Calculated properties

Calculations on tetragonal Ni2SmGe2 in I4/mmm, tetragonal with r²SCAN yield a shear modulus G of 56 GPa and a Young's modulus (Y) of 145 GPa.
Calculations on orthorhombic Zr4SiN2 in Cmcm, orthorhombic with r²SCAN yield a shear modulus G of 102 GPa and a Young's modulus (Y) of 258 GPa.
With r2SCAN+rVV10, we obtain for monoclinic Y6C2N in C2/m, monoclinic a shear modulus G of 32 GPa and a Young's modulus (Y) of 83 GPa.
Calculations on monoclinic CrNa3F6 in P2_1/c, monoclinic with r²SCAN yield a shear modulus G of 28 GPa and a Young's modulus (Y) of 72 GPa.
Calculations on tetragonal SnBaP in P4/nmm, tetragonal with r²SCAN yield a shear modulus G of 14 GPa and a Young's modulus (Y) of 38 GPa.
With r²SCAN, we obtain for orthorhombic PtLu in Pnma, orthorhombic a shear modulus G of 38 GPa and a Young's modulus (Y) of 102 GPa.
Calculations on monoclinic Ga3Fe14Tb2C2 in C2/m, monoclinic with r²SCAN yield a shear modulus G of 69 GPa and a Young's modulus (Y) of 176 GPa.
Calculations on tetragonal Nb2Te in P4/nmm, tetragonal with r2SCAN+D4 yield a shear modulus G of 33 GPa and a Young's modulus (Y) of 84 GPa.
With r2SCAN+U, we obtain for monoclinic WO3 in P21/c a shear modulus G of 48 GPa and a Young's modulus (Y) of 104 GPa.
Calculations on rhombohedral NdFe3B4O12 in R32, rhombohedral with r2SCAN+U yield a shear modulus G of 56 GPa and a Young's modulus (Y) of 152 GPa.
With r2SCAN+rVV10, we obtain for tetragonal Bi2InTe in P4/mmm, tetragonal a shear modulus G of 18 GPa and a Young's modulus (Y) of 49 GPa.
With r2SCAN+rVV10, we obtain for PbTa3S6 in P63/mcm a shear modulus G of 47 GPa and a Young's modulus (Y) of 116 GPa.
Calculations on orthorhombic CuNa3O2 in Ibam, orthorhombic with r²SCAN yield a shear modulus G of 32 GPa and a Young's modulus (Y) of 81 GPa.
Calculations on orthorhombic SnMnLiO4 in Imma, orthorhombic with r2SCAN+U yield a shear modulus G of 62 GPa and a Young's modulus (Y) of 157 GPa.
Calculations on cubic Al2Ni6Y3 in Im-3m, cubic with r²SCAN yield a shear modulus G of 56 GPa and a Young's modulus (Y) of 144 GPa.
With r2SCAN+U, we obtain for triclinic SrV2P2O8F2 in P1, triclinic a shear modulus G of 47 GPa and a Young's modulus (Y) of 116 GPa.
Calculations on rhombohedral Ni3O8 in R-3, rhombohedral with r²SCAN yield a shear modulus G of 82 GPa and a Young's modulus (Y) of 207 GPa.
With r2SCAN+U, we obtain for langasite-type NbFe3Sr3Si2O14 a shear modulus G of 36 GPa and a Young's modulus (Y) of 96 GPa.
With r²SCAN, we obtain for Sc4CP2 in Pbam a shear modulus G of 67 GPa and a Young's modulus (Y) of 165 GPa.
Calculations on rhombohedral RuV8 in R-3, rhombohedral with r²SCAN yield a shear modulus G of 51 GPa and a Young's modulus (Y) of 142 GPa.
With r²SCAN, we obtain for orthorhombic PtSmGe in Pnma, orthorhombic a shear modulus G of 57 GPa and a Young's modulus (Y) of 148 GPa.
With r2SCAN+rVV10, we obtain for orthorhombic LiH2PO4 in Pna2_1, orthorhombic a shear modulus G of 21 GPa and a Young's modulus (Y) of 52 GPa.
Calculations on 2H-CuAlO2 in P63/mmc with r2SCAN+U+rVV10 yield a shear modulus G of 84 GPa and a Young's modulus (Y) of 219 GPa.
With r2SCAN+rVV10, we obtain for tetragonal Zn2CdMg2S5 in I-4m2, tetragonal a shear modulus G of 24 GPa and a Young's modulus (Y) of 63 GPa.
With r²SCAN, we obtain for orthorhombic FeVP in Pnma, orthorhombic a shear modulus G of 138 GPa and a Young's modulus (Y) of 345 GPa.
Calculations on CrSi2-type TaGe2 with r2SCAN+rVV10 yield a shear modulus G of 121 GPa and a Young's modulus (Y) of 293 GPa.
Calculations on orthorhombic PdNb3 in Cmmm, orthorhombic with GGA-PBEsol yield a shear modulus G of 64 GPa and a Young's modulus (Y) of 173 GPa.
Calculations on hexagonal W3Mg2O8 in P6_3mc, hexagonal with r2SCAN+U yield a shear modulus G of 86 GPa and a Young's modulus (Y) of 224 GPa.
With r2SCAN+U, we obtain for tetragonal MnTlCsCl4 in P4/nmm, tetragonal a shear modulus G of 7 GPa and a Young's modulus (Y) of 19 GPa.
Calculations on tetragonal GaZn2CuSe4 in I-4, tetragonal with r²SCAN yield a shear modulus G of 31 GPa and a Young's modulus (Y) of 81 GPa.
With r²SCAN, we obtain for Mn5Ga2Si in I4/mmm a shear modulus G of 84 GPa and a Young's modulus (Y) of 207 GPa.
With r²SCAN, we obtain for tetragonal Fe2LaGe2 in I4/mmm, tetragonal a shear modulus G of 46 GPa and a Young's modulus (Y) of 120 GPa.